Calculated properties

GGA-PBEsol gives FePt2 (10-10) (space group P-62m) (slab thickness = 6.4 Å) a surface energy of 2.1 J m⁻². HSE predicts that NbMo2Al8 (100) (space group C2/m) (slab thickness = 4.5 Å) has a vacuum work function of 4.1 eV. GGA-PBEsol gives Pd_Pt in Nb7Pt (space group R-3m) (substituted fraction x = 1/4) a substitution energy of 0.9 eV. PBEsol+SOC predicts that As substituting for Te (site 4 of 6) in Sc2BiSbTe6 (space group P1) (1 in 18) (remark: doubtful: the moment doesn't fit the electron count, so bands are partly filled on this k-mesh) has a total spin magnetic moment of the cell of 0.631 μB, a largest atomic spin magnetic moment of 0.131 μB and a largest single-atom μ_orb (magnitude) of 0.003 μB.